## AlBeInS4 in I-4
r2SCAN meta-GGA results
total magnetic moment per atom: 0.0 Bohr magnetons per atom

## B2NbSc in Amm2
DFT (PBEsol) results
total magnetic moment per atom: 0.0 Bohr magnetons per atom

## YZr3S6 in C2/m
r2SCAN+rVV10 results
total magnetic moment per atom: 0.0 Bohr magnetons per atom

## Be5CdTe6 in P31m
HSE06 hybrid DFT results
total magnetic moment per atom: 0.0 Bohr magnetons per atom